First-principles data

Within rVV10, Mo2SSe3 (C2/m) is found to have a calculated band gap of 0.00 eV. Ta3VPd4 (I4mm) was studied in PBEsol, where its calculated band gap equals 0.00 eV. orthorhombic HgLi$_2$SiSe$_2$Te$_2$ (Fmm2, #42) (+3.6% shear strain between [010] and [100]) was studied in r²SCAN, where its calculated band gap equals 0.87 eV. Within HSE06, monoclinic Sn$_5$PbSe$_6$ (C2/m, #12) (+2.4% shear strain between [001] and [010]) is found to have a calculated band gap of 0.00 eV. Within PBEsol, trigonal Au$_3$KS$_2$ (P$\bar{3}$m1, #164) is found to have a calculated band gap of 1.16 eV. Within DD-r2SCANH, tetragonal Cs$_2$KF$_3$ (I4/mmm, #139) is found to have a calculated band gap of 7.89 eV. tetragonal rubidium hydrosulfide (RbHS) (I4mm, #107) (on the lattice of CsHS) was studied in TASK, where its calculated band gap equals 5.42 eV. Experimentally, unstrained YSi2 (phase not stated) has a band gap of 0 eV (metallic, no gap). hexagonal yttrium disilicide (YSi$_2$) (P6/mmm, #191) (+3.6% uniaxial strain along [1-100]) was studied in HSE06, where its calculated band gap equals 0.00 eV. Within r²SCAN, hexagonal-diamond Ge (P63/mmc) (remark: doubtful: the gap is so narrow that the bands may be crossed or inverted) is found to have a calculated band gap of 0.07 eV. trigonal GaTl$_2$La$_3$ (P$\bar{3}$m1, #164) was studied in HSE03, where its calculated band gap equals 0.00 eV. Within r²SCAN, Sn2GePb2 (R-3m) is found to have a calculated band gap of 0.00 eV. Measurements on GaAs0.2Sb0.8 (alloy, F-43m) find a band gap of 0.68 eV (polycrystal, 300 K, optical). Within HSE06, tetragonal Ga$_5$AsSb$_4$ (I$\bar{4}$m2, #119) is found to have a calculated band gap of 0.69 eV. Within sX-LDA, Cs2RbBr3 (P-3m1) is found to have a calculated band gap of 4.79 eV. monoclinic SnIrTe (P2$_1$/c, #14) was studied in HSE06, where its calculated band gap equals 0.49 eV. Measurements on unstrained InAs (sphalerite, F-43m) find a band gap of 0.36 eV (at Γ). Within HSE06, rock-salt indium arsenide (-3% uniaxial strain along [110]) is found to have a calculated band gap of 0.00 eV. Within HSE06, tetragonal MgNaSb (P4/nmm, #129) is found to have a calculated band gap of 1.59 eV. tetragonal Al$_3$Ru$_2$Mg (P4/mmm, #123) was studied in HSEsol, where its calculated band gap equals 0.00 eV. Within HISS, orthorhombic Hg$_3$CdSTe$_3$ (Amm2, #38) is found to have a calculated band gap of 0.49 eV. tetragonal NiCoBaSb$_2$ (I$\bar{4}$m2, #119) was studied in r²SCAN, where its calculated band gap equals 0.00 eV. Within PBEsol, rhombohedral Ga$_2$Pb$_6$Ca$_3$Sr (R3m, #160) is found to have a calculated band gap of 0.00 eV. Within r²SCAN, Cd2Zn4S2TeSe3 (C2) (on the lattice of Mg2Zn4S2TeSe3) is found to have a calculated band gap of 1.53 eV. Mg4TaNbN6 (C2) was studied in HSE06, where its calculated band gap equals 1.98 eV. Within PBEsol, TaCoSi (Cmcm) is found to have a calculated band gap of 0.00 eV. GePTe3 (R-3) (+1.5% biaxial strain in the (0001) plane) was studied in r2SCAN+D3(BJ) (remark: doubtful: it relaxed to a cell whose proportions differ from the given one's by over 8%), where its calculated band gap equals 0.56 eV.